Crystal	Symmetry	Case	Method	Energy relative to the unstrained cell [meV/atom]	Mean in-plane stress, positive in tension [GPa]
ZnSiN2	P3m1	+3% biaxial strain in the (11-20) plane	PET-MAD-S 1.6 (machine-learned potential)	21.83	10.56
trigonal Sn2GeSe6	#162	+1.2% isotropic strain within the (0001) plane	rev-vdW-DF2	2.462	1.317